Computed values

* Mn2Te3 [R-3c], +1.6% (0001) biaxial strain, out-of-plane dimension fixed: WC calculated energy gap 0.00 eV
* Ti2SO [Imm2], +2% uniaxial strain along [100]: DFT (PBEsol) calculated energy gap 0.00 eV